Simulation summary

Calculations on SeSiTi (space group P4/nmm) with PET-OMAD-S (machine-learned potential) (remark: without LO-TO splitting) yield a highest optical phonon frequency at Γ of 404 cm^-1.
With PET-OMat-S (machine-learned potential), we obtain for Co7Nb3NiTi (space group R3m) (remark: without LO-TO splitting) a highest optical phonon frequency at Γ of 365 cm^-1.